DFT-r2SCAN gives an O atom (bonded to 3 Ga; 3.32 Å from the defect) at an O vacancy holding one H (charge -1; as H on metal; the missing O was bonded to 3 Ga; nearest metals Ga at 1.5 Å, Ga at 1.7 Å, Ga at 2.2 Å, Ga at 2.9 Å and Ga at 3.4 Å) in Ga2O3 in the amorphous phase (remark: such values missed their lab check; a learned potential made the glass; metals trap two of the electrons, and in HSE06 such forms are almost never as stable as charge +1; includes a lasting rearrangement of the glass) a quadrupole coupling C_Q of ¹⁷O of 5.75 MHz and a field-gradient asymmetry η of 0.47. r²SCAN+rVV10 with HSE06 band edges predicts that W_{Cd} in wurtzite CdS (P6_3mc) (growth conditions chosen to minimise the dopant's formation energy, chemical potentials of 0 eV (W) and -0.2 eV (Cd) referenced to the elements) (remark: the defect may not keep this charge in a larger cell; an unsure finite-size correction; not checked against measurements) has a formation energy with Fermi level at valence band top (charge +4) of -0.11 eV.